Q: What does HSE06 give for CaLaS₂ (P4/mmm)?
A: The DOS near E_F (about ±0.2 eV) is 0.271 states/eV per atom and the average Fermi velocity is 8.724 10⁵ m/s.